monoclinic Sn₃Pb₃O₈ (space group Pm)
functional: r²SCAN
remark: doubtful: the gap is so narrow that the bands may be inverted
electron effective mass: 0.56 m_e

orthorhombic ZrO₂ (space group Pca2₁), Re dopant on a Zr site (Re(Zr)), 1 in every 8 substituted
functional: r2SCAN+rVV10
remark: doubtful: differences from other cells or methods may come from unequal k-meshes, smearings or other settings
highest spin moment of any atom: 1.698 μ_B

InSc2AlO6 (space group Cm)
functional: r²SCAN
electron effective mass: 0.53 m_e

tetragonal Hf₂TaSi₂ (100) surface (space group P4/mbm), film thickness 16.9 Å
functional: HSE
work function φ: 3.96 eV

Zr3Ag5, (110) film, about 7 Å thick, with Au for the outermost Ag
functional: GGA-PBEsol
remark: doubtful: a label or description may not fit the structure that was computed
nearest-neighbor distance between a substituted site and the rest of the film: 2.793 Å

monoclinic TiCoSi (space group P2₁/m)
functional: PET-OMat-S (machine-learned potential)
enthalpy of formation: -0.80 eV atom⁻¹

tetragonal VNbW₂O₁₀ (space group P4mm), neutral O monovacancy (v(O)) (next to 1 Nb and 1 W), 28 atoms per supercell
functional: r²SCAN
total magnetization of the cell: 1.996 μ_B
highest spin moment of any atom: 0.703 μ_B

tetragonal RbCl₂F (110) surface (space group P4/mmm), film thickness 14.0 Å
functional: WC
calculated minimum vertical band gap: 2.109 eV

monoclinic Sr₂Ag₂In (100) surface (space group C2/c), film thickness 10.3 Å
functional: r2SCAN+rVV10
remark: doubtful: it includes the strain energy of another functional's geometry
specific surface energy: 0.71 J/m2

Ni7Al (space group I4/mmm), (100) surface, 3.5 Å film
functional: r²SCAN
work function φ: 4.84 eV

tetragonal Ba₂TaS₂Se₂ (100) surface (space group I4/mmm), film thickness 11.9 Å
functional: rev-vdW-DF2
work function φ: 3.56 eV

trigonal TaMo₅ (10-10) surface (space group P-3m1), film thickness 3.9 Å
functional: HSE
calculated band gap E_g: 0.00 eV

tetragonal Mg₁₄YSc (space group P4/mmm), neutral interstitial O (Oᵢ), 64 atoms per supercell
functional: GGA-PBEsol
DOS near E_F (about ±0.4 eV): 0.512 states/eV per atom

orthorhombic CaAg₂SiSe₄ (100) surface (space group I222), film thickness 14.1 Å
functional: HISS
remark: doubtful: the cells may differ in a second way, such as a distortion that only some of them made, so their differences needn't come from the stated change
calculated minimum vertical band gap: 1.605 eV

orthorhombic Ga₅NAs₄ (space group Imm2)
functional: PET-OMAD-S (machine-learned potential)
incompressibility: 75 GPa

orthorhombic NiPd₃Cu₈Si₄ (space group Immm)
functional: r²SCAN
DOS near E_F (about ±0.4 eV): 0.315 states/eV per atom

tetragonal SrMgZnGe₂ (100) surface (space group I-4m2), film thickness 4.4 Å
functional: GGA-PBEsol
DOS near E_F (about ±0.2 eV): 0.389 states/eV per atom

CaPdGa2Ge (space group I4mm)
functional: r²SCAN
DOS near E_F (about ±0.4 eV): 0.291 states/eV per atom

MoIr2 (space group Pnma), (100) surface, 4.8 Å film
functional: r2SCAN+SOC
DOS near E_F (about ±0.2 eV): 1.026 states/eV per atom

orthorhombic ScPdGa (001) surface (space group Pnma), film thickness 11.2 Å
functional: MACE-MPA-0 (machine-learned potential)
specific surface energy: 1.48 J/m2

B-Nb2O5 (space group C2/c), Gd substituting for Nb, 1 in 8
functional: HSE
calculated electronic gap between occupied and empty levels: 0.404 eV
total magnetization of the cell: 5 μ_B
highest spin moment of any atom: 6.798 μ_B

CaPtSn (space group P-62m)
functional: GGA-PBEsol
enthalpy of formation: -0.91 eV atom⁻¹

monoclinic MgLu₂TiO₆ (space group P2₁/c)
functional: GGA-PBEsol
enthalpy of formation: -3.33 eV atom⁻¹

cubic ZrSc₃N₄ (space group Pm-3m), C dopant on a N site (C(N)) (next to 6 Sc), 1 in every 16 substituted
functional: GGA-PBEsol
energy of substitution: 3.19 eV

rhombohedral Cd₃Zn₄Se₇ (space group R3), In dopant on a Cd site (In(Cd)), 1 in every 6 substituted
functional: r²SCAN
energy of substitution: 1.23 eV

monoclinic ZnIn₅As₅Sb (space group C2), dopants on nearby sites
functional: HSE
remark: doubtful: it includes the strain energy of another functional's geometry
defect pairing energy (negative when pairing is favourable): 0.157 eV

tetragonal Ca₅RhPd₄ (101) surface (space group P4/mmm), film thickness 10.3 Å
functional: HSE
work function φ: 2.77 eV

orthorhombic ZrCoSi (001) surface (space group Pnma), film thickness 17.6 Å
functional: DFT-LDA
work function φ: 3.68 eV

rhombohedral In₇PAs₄Sb₂ (space group R3m), neutral antisite As on the In sublattice (As(In)) (site 3 of 7), 42 atoms per supercell
functional: optB86b-vdW
total magnetization of the cell: 0.038 μ_B
highest spin moment of any atom: 0.005 μ_B

KN3 (space group R-3m), (11-20) surface, 6.2 Å film
functional: optB88-vdW
ionisation energy: 4.72 eV

Al2S2Se (space group I41md), neutral S vacancy, 40-atom cell, from the pure elements
functional: HSE
formation enthalpy: 3.81 eV

rhombohedral BaTl₂Cr₂O₈ (space group R-3m), neutral O monovacancy (V(O)) (2-fold site), 26 atoms per supercell
functional: r²SCAN
total magnetization of the cell: 2 μ_B